Computed values

CuVP2O8 in P21/m | r2SCAN meta-GGA | largest single-site spin moment (m_max) 1.060 Bohr magnetons